DFT results

CuTi3 (Fm-3m), lattice parameters set to Ti3Ir values by HSE06 -> calculated band gap 0.00 eV
Sr2TeCl2 (P-3m1) by r²SCAN -> ΔHf -2.51 eV atom⁻¹
MoInO4F (C2/m), -3% [001] uniaxial strain by PBEsol -> strain energy 0.545 meV atom⁻¹, σ (uniaxial, tension positive) -0.297 GPa
TaNbMoSi6 (P2) by LDA (VWN) -> density of states within about 0.2 eV of the Fermi energy 0.312 states/eV per atom
AlInY2N4 (P3m1) by PBEsol -> calculated minimum direct band gap 1.139 eV
Mo4TaN5 (Amm2) by MACE-MPA-0 (machine-learned potential) (remark: without LO-TO splitting) -> ω_max(Γ) 612 cm⁻¹
Sn2Ni2ScLa (P-3m1) by OFR2 -> density of states within about 0.2 eV of the Fermi energy 0.455 states/eV per atom
TiHfN2 (Pmmn) by PET-OMat-S (machine-learned potential) -> cell volume per atom 10.8 A^3/atom
AgAuRhY (Pmmm) by PBEsol -> cell volume per atom 17.6 A^3/atom
Lu2Ga2P2SbAs (P2) by PBEsol -> cell volume per atom 22.5 A^3/atom
Zn2AgAu3 (P4/mmm) by AM05 -> density of states within about 0.2 eV of the Fermi energy 0.264 states/eV per atom
HgMg3S2Te2 (P3m1) by HSE06 -> electron band mass 0.18 mₑ
Ag2PbBr4 (C2/m), +1.5% biaxial strain in the (010) plane by LDA -> calculated band gap 2.20 eV
Pt3Cu2Ga (P2/m) by HSE06 -> cell volume per atom 13.8 A^3/atom
LaBaS2F (P4/nmm), biaxial ε∥ = -1%, (100) plane by HSE06 -> unit cell dimension c 14.54 Å, ρ 4.631 g/cc, mean distance to the closest neighbouring atom 2.679 Å, shortest bond length from La to its first coordination sphere 2.582 Å, d_max from La to its first coordination shell 2.582 Å, strain component in the direction normal to (100) 0.705 %
Ge2S3 (R-3) by LDA (remark: doubtful: it relaxed to a cell whose proportions differ from the given one's by over 8%) -> density of states within about 0.2 eV of the Fermi energy 0.271 states/eV per atom, shear modulus (VRH average) 22.27 GPa, Young's modulus (Voigt–Reuss–Hill average) 59.18 GPa, C11 99.76 GPa, C12 61.88 GPa, C13 37.96 GPa; vs experiment: Ge2S3 (amorphous): shear modulus = 10.46 GPa (glass, listed for glass transition range)
RaSr2Se3 (P-3m1) by r2SCAN+D3(BJ)-ATM -> electron band mass 0.41 mₑ
TaPTe (C2/m) by LDA -> density of states within about 0.4 eV of the Fermi energy 0.457 states/eV per atom
Al2Pt3Ni5 (Pm) by r²SCAN -> density of states within about 0.4 eV of the Fermi energy 1.139 states/eV per atom, maximum zone-centre vibrational frequency of the computational cell 332.2 cm⁻¹, ΔE_mix vs. I4/m Ni4Al and I4/m Pt4Al -64.85 meV atom⁻¹
Cd4S3Se (Cm) by Stillinger-Weber (force field) -> cell volume per atom 25.5 A^3/atom
Sn2SeS3 (R-3m), biaxial ε∥ = +1.2%, (0001) plane by SCAN+rVV10 -> calculated minimum direct band gap 0.936 eV
Ga4NAs2Sb (I-4) by TASK -> calculated band gap 0.43 eV
Sr4PBiO (I4mm) by r²SCAN -> calculated band gap 1.46 eV
NiSi2P3 (Imm2), +2% [100] uniaxial strain by r²SCAN -> d_max from P to its first coordination shell 2.274 Å, average strain perpendicular to the loading direction -0.501 %
ZnMg2O3 (I4/mmm), +1.2% [110] uniaxial strain by PBEsol (remark: without LO-TO splitting) -> ω_max(Γ) 559 cm⁻¹
Ag2Cu (I4/mcm) by vdW-DF-C09 -> lowest q = 0 optical phonon frequency ν_opt (minus sign if imaginary) 63.69 cm⁻¹
RuTiSi2 (Pmn2_1) by LDA (remark: doubtful: it includes the strain energy of another functional's geometry) -> ΔHf -0.65 eV atom⁻¹
BiYRb2Te4 (P2/m) by PET-OMat-S (machine-learned potential) -> shear modulus (VRH average) 15.31 GPa, Young's modulus (Voigt–Reuss–Hill average) 38.28 GPa, Poisson's ratio νH in the Hill approximation 0.250, longitudinal wave speed cL in a polycrystal 2.972 km/s, polycrystalline transverse sound velocity 1.716 km/s, Debye characteristic temperature from elastic data 167.1 K
D019 Co3W (P6_3/mmc) by LDA -> net magnetization 0.14 Bohr magnetons per atom
InAsO2 (R-3m) by LDA -> density of states within about 0.2 eV of the Fermi energy 0.149 states/eV per atom
Ru2SrGeAs (I4mm) by HSE06 -> C33 107.4 GPa, C44 59.12 GPa, Poisson's ratio νH in the Hill approximation 0.200, longitudinal wave speed cL in a polycrystal 4.861 km/s, polycrystalline transverse sound velocity 2.977 km/s, Debye characteristic temperature from elastic data 366.9 K
Al2NP (Pmc21) by PBEsol -> lowest q = 0 optical phonon frequency ν_opt (minus sign if imaginary) 130.0 cm⁻¹